Simulation summary

## reaction AlCpCl* → Al(Cp)* + Cl* on Al/Ni-terminated NiAl(110)
harmonic transition-state theory on optB88-vdW//rev-vdW-DF2 results
remark: the same calculation in rev-vdW-DF2 missed its lab check on barriers
decadic logarithm of the forward rate coefficient in s⁻¹ at 200 °C: 10.4
decadic logarithm of the forward rate coefficient in s⁻¹ at 300 °C: 10.8
decadic logarithm of the forward rate coefficient in s⁻¹ at 400 °C: 11.0
common logarithm of the rate constant of the back reaction in s⁻¹ per site, at 300 °C and unit coverages: 12.1

## amorphous Ta2O5 with 4.7 OH/nm², H2 adsorbed on a full inhibitor layer of (dimethylamino)trimethylsilane (bound by SiMe3(NMe2) + H* → SiC3H9* + C2H7N; 3.9 per nm²), 1.27 nm² cell
optB88-vdW//r2SCAN+rVV10 results
remark: r2SCAN+rVV10 missed its lab check on layers' densities and losses; one patch of a glass that a learned potential made; the slab has a lower form
molecular ΔE_ads (negative for binding): -0.10 eV

## NiSi2 (Fm-3m, No. 225), Co at an interstitial site
DFT (r2SCAN) results
remark: not checked against measurements; the real crystal may never be dilute in its defects
ΔE_f relative to the most stable Co site (Ni-rich limit set by E_f = 0 for a native defect): 2.54 eV
ΔE_f relative to the most stable Co site (Si-rich limit set by E_f = 0 for a native defect): 4.04 eV
relative formation energy of Co (most stable site = 0) at chemical potentials midway between the two limits: 3.29 eV

## gas-phase reaction SiCl3(CH2CH2CH3) + Si(CH3)(OSiH3)3 → SiCl2(CH3)(CH2CH2CH3) + SiCl(OSiH3)3, second reactant: a molecular model of a methyl; surface modeled: a low-k organosilicate
PW6B95-D3(BJ)//ωB97X-D3(BJ) results
remark: not checked against measurements
H(products) − H(reactants) at 298 K: -2.7 kJ mol⁻¹

## monoclinic HfO2 (P21/c), Ru on Hf's site, net spin 3 μB at charge +1 and 2 μB at charge 0
hybrid DFT (HSE06) results
remark: the host also self-traps holes; such energies were too low in their lab check
vertical photoluminescence energy for hole capture at charge 0: 1.00 eV
vertical photoionisation energy for hole release from charge state +1: 2.62 eV

## Ge (Fd-3m, No. 227), Na interstitial at the (111) coherent twin boundary, charge +1
HSE06 on r2SCAN geometries (VASP) results
remark: not checked against measurements
segregation energy for the most stable site in the planar fault, with negative values meaning binding: -0.542 eV

## (2×1)-O/W(110) with 1/2 ML of O at 3-fold sites, tetrakis(ethylmethylamido)hafnium adsorbed, 1.13 nm² cell
transition-state theory on optB88-vdW//r2SCAN+rVV10 results
remark: not checked against measurements; crowded by its periodic images
activation energy of non-dissociative desorption at 250 °C (Arrhenius): 2.33 eV
lg(k_des/s⁻¹), molecular desorption, T = 150 °C: -3.7
lg(k_des/s⁻¹), molecular desorption, T = 250 °C: 1.6
lg(k_des/s⁻¹), molecular desorption, T = 350 °C: 5.2
lg(k_des/s⁻¹), molecular desorption, T = 450 °C: 7.8

## gas-phase ligand exchange between MoF6 and AlCl3 to form MoClF5 and AlCl2F
PW6B95-D3(BJ)//ωB97X-D3(BJ) (ωB97X-V for some structures) results
remark: not checked against measurements
enthalpy change at 298 K from the separated reactants to the singlet activated complex of step 1 of 2: -26.5 kJ mol⁻¹

## HF2⁻-induced splitting of the Si–N bond of the water-solvated silicon nitride cluster Si(NH2)2F-NHSiH3, 4 further explicit waters, etchant at 1 mol/L, associative path
PBE0-D3(BJ)/SMD//B3LYP-D4 results
remark: this method missed its lab check
ΔG of the reactant complex vs. separated reactants (25 °C): 14.5 kJ mol⁻¹
ΔG_TS1 referenced to the separate reactants (Si–F bond making and H transfer, T = 25 °C): 37.4 kJ mol⁻¹
relative Gibbs energy of intermediate 1 (adduct, 25 °C, separated reactants = 0): 1.7 kJ mol⁻¹
Gibbs free energy change from the isolated reactants to the second transition state (hydrogen transfer) at 25 °C: 3.4 kJ mol⁻¹
ΔG of the second intermediate vs. separated reactants (adduct, 25 °C): -28.3 kJ mol⁻¹
relative Gibbs energy of the third transition state (Si-F bond formation, 25 °C, separated reactants = 0): 25.9 kJ mol⁻¹

## perovskite (SrTiO3)_4 containing 1 substitutional Zr at Ti positions, (001) film clamped to the lattice of SrRuO3, space group P4, pseudocubic axes a ≤ b
r2SCAN+rVV10 results
remark: not checked against measurements; functionals give different space groups; for one orientation of the dopants; the cell is polar, so this may be a frozen ferroelectric's response; omits the quantum motion that keeps real SrTiO3 non-polar; includes local shifts around the defects
P_ionic from formal oxidation states: 10.4 μC/cm²

## freestanding (110)-oriented monoclinic ZrO2 (P21/c) thin film with a thickness of 8 cation layers, at +3% biaxial strain, bare
HSE06 on r2SCAN+rVV10 geometries results
remark: this method missed its lab check; the k-mesh can miss a band edge
E_vac − E_VBM(bulk) averaged over both surfaces: 6.73 eV

## amorphous Ga-Zn-O with Ga:Zn = 1:5, O atom (bonded to 4 Zn; 3.57 Å from the defect) (the higher in shift of 2 such) at an O vacancy (charge 0; the missing O was bonded to 4 Zn; nearest metals Zn at 1.5 Å, Zn at 1.7 Å, Zn at 2.0 Å, Zn at 2.1 Å and Zn at 2.8 Å)
DFT (r2SCAN) results
remark: not checked against measurements; a learned potential made the glass; with the core hole its sign may differ
ΔE_B(O 1s, initial state) with respect to the pristine-film O average: 0.62 eV
defect-induced initial-state shift in the O 1s binding energy of the same atom: 0.06 eV

## free-standing rutile (P42/mnm) GeO2(001) slab with 16 cation layers, bare
PBEsol on r2SCAN+rVV10 geometries results
remark: not checked against measurements
surface energy γ (mean of both faces): 2.16 J/m2
relative energy E_rel (bulk P42/mnm rutile = 0): 326.8 meV per cation
size of the vacuum-level shift from one face to the other: 0.00 eV

## the product complex of the gas-phase ligand exchange SnCl4 + Al(C2H5)3 → Sn(C2H5)Cl3 + Al(C2H5)2Cl, singlet
ωB97X-D3(BJ) results
r_Al–Cl (bond formed during the reaction): 2.20 Å
aluminum-chlorine bond order from Mayer analysis for the bond that the reaction forms: 0.82

## vacancy-compensated Y-doped Pca2₁ Hf0.5Zr0.5O2, Y on 6.25% of cation sites and vacancies on 1.56% of O sites, (111) film at +3% biaxial strain, one quasi-random Hf15Zr15Y2O63 cell, lowest unconstrained path found for polarization reversal in 32 formula units
r2SCAN+rVV10 results
remark: not checked against measurements
ferroelectric switching energy barrier: 5.4 meV per formula unit

## gaseous Sb(SH)2⁺, singlet, cation of: bis(sulfanyl)antimony
ωB97X-D3(BJ) results
ZPE: 0.543 eV
harmonic frequency of the softest vibrational mode: 137 cm-1
maximum harmonic vibrational wavenumber: 2722 cm-1